Simulation summary

Within HSE06, the Mg-Mo-Pt compound Mg2MoPt3 in P4/mmm is found to have a theoretical bandgap of 0.00 eV.

Within HSE06, IrAg7 in Fm-3m (+3% biaxial strain in the (001) plane, other dimensions held) is found to have a lowest optical phonon frequency at Γ (imaginary shown as negative) of 58.89 cm⁻¹.

zircon-type ScPO4 in I41/amd was studied in r²SCAN, where its mass density equals 3.693 g/cm³, its average distance from each atom to its closest neighbor equals 1.641 Å, its unit-cell parameter a equals 6.591 Å, its unit cell dimension c equals 5.793 Å and its mean distance between the scandium site and the 8 closest atoms equals 2.209 Å. Experiment gives it a density of 3.7 g/cm³ (tetragonal) and a = 6.589, c = 5.806 Å (pretulite).

Within r²SCAN, the V-Mo-Cr compound V2MoCr in Cmmm is found to have a density of states N(E) averaged over approximately EF ± 0.4 eV of 0.896 states/eV per atom.